First-principles data

[HSE06 hybrid DFT] ordered ZrGa0.75Al0.25 (space group No. 25): cell volume per atom = 19 Å^3/atom